Simulation summary

DFT-r2SCAN gives substitutional iridium on the platinum site in Pd₃PtP (#12) (1 in 6) a density of states within about 0.4 eV of the Fermi level of 0.473 states/eV per atom.
EV93 gives a neutral Sn vacancy (site 2 of 3) in Sn3Ge7Si6 (Cm) (32-atom cell) a density of states within about 0.4 eV of the Fermi level of 0.162 states/eV per atom.